Computed values

N3 Y1 Zr2 (space group I4/mmm) was studied in r2SCAN+rVV10, where its bulk modulus B equals 231 GPa.